Computed values

Q: What does LDA give for a (010)-oriented surface of Hf2ZrTiN2 (Amm2) (11.2 Å thick film)?
A: The WF is 3.8 eV.

Task: estimate the HSE06 result for a Hf-on-Ca substitution in CaLaIr (Pnma) (1 of 8 replaced) (remark: doubtful: it includes the strain energy of another functional's geometry).
Answer: energy of substitution 0.4 eV

Task: estimate the PBEsol result for CuNi3Sn2Sb (Cm).
Answer: lattice constant a 11.84 Å, b-axis lattice constant 3.977 Å, unit cell dimension c 5.114 Å, mass density 8.684 g cm⁻³, avg. NN distance rNN 2.503 Å and β (conventional cell) 108.0 °

Q: What does TM give for LiCu2AgZrSe4 (P-42m)?
A: The formation enthalpy is -0.7 eV/atom.

Q: What does HSE06 give for the (100) surface of YCo2Ga2 (I4/mmm) (6.0 Å film) (remark: doubtful: it includes the strain energy of another functional's geometry)?
A: The surface energy per unit area is 2.0 J/m2.

Q: What does r²SCAN+rVV10 give for a Cl-on-S substitution (site 4 of 4) in MgZn2S2Se (P3m1) (1 of 16 replaced) (remark: doubtful)?
A: The total magnetic moment per cell is 0.243 μ_B and the largest local spin magnetic moment μ_spin is 0.010 μ_B.

Task: estimate the PBEsol result for a (110)-oriented surface of ZnGaBi (F-43m) (18.6 Å thick film).
Answer: surface energy per unit area 0.5 J/m2

Task: estimate the r²SCAN+D3(BJ) result for a 2D form of TeAsCl (P63mc) (layer count 1) (remark: doubtful).
Answer: conduction band minimum below the vacuum level 5.3 eV

Q: What does LDA give for a 2D form of ordered HfSe1.5Te0.5 (Pm) (2-layer)?
A: The WF is 5.2 eV.

Q: What does r2SCAN give for a (010)-oriented surface of TiGeN2O (Cc) (9.0 Å thick film)?
A: The conduction band minimum below the vacuum level is 3.2 eV.

Task: estimate the TM result for a neutral missing Cl atom in MgAgCl3 (R-3) (40-atom simulation cell, with respect to the elemental phases) (remark: doubtful: it includes the strain energy of another functional's geometry).
Answer: E_f 3.6 eV

Q: What does MGGAC give for a 2D form of CdAt2 (R-3m) (3-layer)?
A: The electron effective mass m* is 0.40 m_0.

Q: What does r2SCAN give for a (010)-oriented surface of LaO2 (Amm2) (3.7 Å thick film)?
A: The computed electronic band gap is 3.1 eV.

Task: estimate the HSE06+D3(BJ) result for a sheet of TaSeTe (P3m1) (1 layer) (remark: doubtful).
Answer: WF 4.7 eV

Q: What does mBEEF give for a (10-10)-oriented surface of MoNi5 (P-62m) (15.1 Å thick film)?
A: The WF is 4.8 eV.

Task: estimate the SevenNet-l3i5 (machine-learned potential) result for a P-on-S substitution (site 2 of 2) in BaLaMn2S5 (P4/mmm) (1 of 20 replaced) (remark: not the ground state).
Answer: energy of substitution 1.5 eV

Q: What does EV93 give for a Se-on-O substitution in SrB2MnO6 (R-3) (1 of 24 replaced)?
A: The computed widest band gap in the vicinity of the Fermi level is 1.455 eV and the computed occupied-unoccupied gap is 1.455 eV.

Q: What does PBEsol give for Hg substituting for Au in Mg2AuGa2 (C2/m) (1 in 6)?
A: The electronic density of states near the Fermi level (within about 0.4 eV) is 0.304 states/eV per atom.

Task: estimate the r2SCAN result for a Si-on-Ga substitution (site 1 of 5) in Ga5Al3P3As5 (P3m1) (1 of 15 replaced).
Answer: computed occupied-unoccupied gap 0.000 eV

Task: estimate the r2SCAN result for a Mg-on-Ti substitution in tetragonal PbTiO3 (1 of 8 replaced).
Answer: energy of substitution 5.6 eV

Q: What does PET-OMat-S (machine-learned potential) give for Ag4TeSe3S2 (Cm)?
A: The Voigt–Reuss–Hill shear modulus is 16.82 GPa, the aggregate Young's modulus Y (VRH) is 45.74 GPa, the highest Γ-point phonon frequency of the simulation cell is 218.8 cm-1, the Hill-averaged Poisson ratio is 0.360, the longitudinal wave speed cL in a polycrystal is 3.386 km/s and the aggregate shear-wave velocity VS is 1.584 km/s.

Task: estimate the PBEsol result for a (11-20)-oriented surface of La2NiCuO6 (R-3) (5.4 Å thick film).
Answer: WF 5.7 eV

Q: What does LDA give for Pb2HfNbO6 (I4mm)?
A: The electronic density of states near the Fermi level (within about 0.4 eV) is 0.389 states/eV per atom.

Q: What does r2SCAN give for TlSO2F (P21/m)?
A: The directionally averaged hole effective mass (harmonic mean) is 1.801 m_0.

Q: What does PBEsol give for a Se-on-S substitution in BeAg2GeS4 (I-4) (12.5% Se doping)?
A: The computed widest band gap in the vicinity of the Fermi level is 1.216 eV and the computed occupied-unoccupied gap is 1.216 eV.

Task: estimate the LDA result for the (110) surface of ZrAu2Al (Fm-3m) (9.3 Å film).
Answer: electronic density of states near the Fermi level (within about 0.2 eV) 0.671 states/eV per atom

Q: What does rev-vdW-DF2 give for a sheet of α-MgCl2 (R-3m) (4 layers)?
A: The cleaving energy is 0.2 J/m2.

Task: estimate the r2SCAN result for Cl substituting for O (next to 2 B) in YBO2Se (Cmc21) (1 in 12).
Answer: energy of substitution 6.6 eV

Task: estimate the LDA result for Sr3InAlSi2 (Imm2).
Answer: electronic density of states near the Fermi level (within about 0.2 eV) 0.299 states/eV per atom

Task: estimate the PBEsol result for a Zr-on-Sc substitution (site 2 of 2) in MgSc4Ag5 (P4/mmm) (1 of 16 replaced).
Answer: energy of substitution 0.7 eV

Task: estimate the AM05 result for a Ge-on-Sb substitution in Na4Ag2PSb (Amm2) (1 of 4 replaced).
Answer: total magnetic moment per cell 0.923 μ_B and largest local spin magnetic moment μ_spin 0.176 μ_B

Task: estimate the MACE-MPA-0 (machine-learned potential) result for a Bi-on-Sb substitution (3-fold site) in Sb2AsSe2 (C2/m) (1 of 12 replaced) (remark: doubtful: it includes the strain energy of another functional's geometry).
Answer: energy of substitution -0.2 eV